We ran LDA on Mg₂TiSn (P4/mmm, #123) and found that its V/N is 19.0 Å^3/atom.